Task: estimate the DFT-LDA result for Sn₂Si₃C₂Ge₃ in R3m.
Answer: a-axis lattice constant 3.701 Å, c-axis length 46.84 Å, mass per unit volume 5.052 g cm⁻³, mean NN distance 2.183 Å and smallest interatomic separation 1.884 Å

Q: What does DFT (PBE) give for a (001)-cut slab of ScN (film thickness ~9 Å)?
A: The a-axis lattice constant is 3.186 Å, the mean NN distance is 2.192 Å and the vertical distance between the top and bottom atoms is 6.667 Å.

Q: What does DFT (PBEsol) give for In3P2Sb in Imm2?
A: The a-axis lattice constant is 4.290 Å, the b lattice parameter is 12.88 Å, the c-axis length is 6.073 Å, the mass per unit volume is 5.226 g cm⁻³, the mean NN distance is 2.583 Å and the smallest interatomic separation is 2.546 Å.

Task: estimate the DFT (PBEsol) result for HgZn₃S₂Se₂ in Amm2.
Answer: a-axis lattice constant 3.978 Å, b lattice parameter 7.935 Å, c-axis length 11.29 Å, mass per unit volume 5.766 g cm⁻³, mean NN distance 2.390 Å and average distance between Zn and its 4 nearest neighbours 2.403 Å

Q: What does DFT (PBEsol) give for a (100)-cut slab of Lu₂Pd₂In (with a thickness of about 8 Å, orientation given in the ordered crystal's own axes)?
A: The a-axis lattice constant is 3.574 Å, the b lattice parameter is 7.543 Å, the mean NN distance is 2.792 Å and the vertical distance between the top and bottom atoms is 6.083 Å.

Q: What does r2SCAN+D3(BJ) give for MoPI in P6₃mc?
A: The a-axis lattice constant is 3.379 Å, the c-axis length is 12.60 Å, the mass per unit volume is 6.762 g cm⁻³, the mean NN distance is 2.554 Å and the mean layer spacing is 6.302 Å.

Task: estimate the DFT (PBE) result for alpha-Cr (remark: doubtful).
Answer: a-axis lattice constant 2.848 Å
Measurements on Cr (Im-3m) find a = 2.885 Å (bcc).

Q: What does DFT (PBEsol) give for ordered Hf₀.₅Zr₀.₅O₂ in P4̄m2?
A: The a-axis lattice constant is 3.576 Å and the c-axis length is 5.172 Å.

Task: estimate the r2SCAN+D3(BJ) result for ordered Hf₀.₈Ti₀.₂Se₂ in C2/m.
Answer: a-axis lattice constant 13.90 Å, b lattice parameter 3.712 Å, c-axis length 14.24 Å, mass per unit volume 7.016 g cm⁻³, mean NN distance 2.626 Å and conventional unit cell angle β 91.81 deg

Q: What does DFT (PBE) give for Ga₃PAs₂ in P3m1?
A: The a-axis lattice constant is 4.007 Å and the c-axis length is 9.800 Å.

Task: estimate the DFT (PBEsol) result for Ti substituting for W (site 1 of 2) in W4MoSi10 in Fmmm (1 in 12).
Answer: a-axis lattice constant 4.524 Å, b lattice parameter 7.836 Å, c-axis length 22.61 Å, average nearest-neighbor distance at the 10-coordinate dopant site 2.598 Å and change in average atomic volume 0.146 %

Q: What does DFT (PBEsol) give for Be₄TiV in F4̄3m?
A: The a-axis lattice constant is 6.256 Å.